Simulation summary

CdHfPd2 (space group Fm-3m) by DFT-HSE06 => formation energy -0.7 eV/atom
hexagonal LaCo (space group P63/mmc, hexagonal) by DFT-HSE06 (remark: doubtful: it includes the strain energy of another functional's geometry) => formation energy -0.1 eV/atom
Cs2BiSbTe4 (space group Pm), 1 + 1 superlattice by DFT-HSE06 => formation energy -0.6 eV/atom
monoclinic Ba3Ca3S5 (space group Cm, monoclinic), SL with (m, n) = (1, 1) by DFT-r2SCAN => formation energy -2.1 eV/atom
tetragonal Ti2Co4CuRh (space group P4/mmm, tetragonal), SL with (m, n) = (1, 1) by TM (remark: doubtful: it includes the strain energy of another functional's geometry) => formation energy -0.3 eV/atom
orthorhombic Ti3Nb3Si2 (space group Pmm2, orthorhombic), SL with (m, n) = (1, 1) by MS-PBEl => formation energy -0.3 eV/atom
orthorhombic TiNiGe (space group Pnma, orthorhombic) by PET-OMat-S (machine-learned potential) => formation energy -0.7 eV/atom
tetragonal Zr8Co2IrPt (space group P422, tetragonal), SL with (m, n) = (1, 1) by vdW-DF2 (remark: doubtful: it includes the strain energy of another functional's geometry) => formation energy -0.4 eV/atom
trigonal PdPt2NiSiGe (space group P3m1, trigonal), SL with (m, n) = (4, 4) by DFT-PBEsol => formation energy -0.5 eV/atom
monoclinic ordered Mg0.5Zn0.5S0.25Se0.75 (space group Cm, monoclinic) by PET-OMAD-S (machine-learned potential) => formation energy -1.0 eV/atom
hexagonal EuAuAs (space group P63/mmc, hexagonal) by DFT-PBEsol => formation energy -1.0 eV/atom
AgAlCl3I (space group P1) by DFT-PBEsol => formation energy -1.1 eV/atom